Co3Pt2Cu3 [P4mm] (+1.8% shear strain between [001] and [110]) was studied in PBEsol, where its net magnetic moment μ equals 0.7 μ_B/atom.

Cr2OsO6 [P4_2/mnm, no. 136] was studied in r2SCAN, where its net magnetic moment μ equals 0.0 μ_B/atom.

Fe3CoPdAu [Amm2] (on the lattice of Fe3CoPdNi) was studied in PBEsol, where its net magnetic moment μ equals 1.6 μ_B/atom.

Within PBE, MnRu3 [P4/mmm, no. 123] (keeping the MnNi3 lattice) is found to have a net magnetic moment μ of 0.0 μ_B/atom.

VMoO5 [P4/n] (+1.2% shear strain between [001] and [110]) was studied in r2SCAN, where its net magnetic moment μ equals 0.1 μ_B/atom.

Within WC, VMoSSeTe2 [P3m1, no. 156] (at a pressure of 1 GPa) is found to have a net magnetic moment μ of 0.1 μ_B/atom.

Within RPBE, CsVBr3 [P63/mmc] (+1.5% biaxial strain in the (10-10) plane) (remark: not the ground state) is found to have a net magnetic moment μ of 0.6 μ_B/atom.

TaMoO4 [P2_1/c, no. 14] was studied in PBE, where its net magnetic moment μ equals 0.5 μ_B/atom.

Fe2CoPd [P4/mmm, no. 123] was studied in r2SCAN (remark: doubtful: it relaxed to a cell whose proportions differ from the given one's by over 8%), where its net magnetic moment μ equals 2.1 μ_B/atom.

Mn2Si5 [P4/mmm, no. 123] was studied in PBE, where its net magnetic moment μ equals 0.1 μ_B/atom.

Li2TaOsO6 [R3] (+2.4% biaxial strain in the (0001) plane, other dimensions held) was studied in PBE, where its net magnetic moment μ equals 0.3 μ_B/atom.

Within r2SCAN, Rb2MnCu3F10 [P-1, no. 2] is found to have a net magnetic moment μ of 0.2 μ_B/atom.

Within r²SCAN+rVV10, ZnCdCuO3 [P4mm, no. 99] is found to have a net magnetic moment μ of 0.0 μ_B/atom.

WMoCo6 [P-6m2] (+2% uniaxial strain along [11-20], other dimensions held) was studied in PBE, where its net magnetic moment μ equals 0.2 μ_B/atom.

MnCr2Se4 [C2/m] (on the lattice of MnCr2S4) was studied in PBEsol, where its net magnetic moment μ equals 0.1 μ_B/atom.

MnFe6Pt [Cmmm, no. 65] (at a pressure of 3 GPa) was studied in PW91, where its net magnetic moment μ equals 2.2 μ_B/atom.